DFT-PBE gives the (110) surface plane of B2 cobalt monoaluminide (Pm-3m) (slab thickness = 6.0 Å) a DOS near EF (about ±0.2 eV) of 0.913 states/eV per atom. DFT-PBE predicts that orthorhombic tungsten diphosphide (Cmc2_1) has a DOS near EF (about ±0.2 eV) of 0.185 states/eV per atom.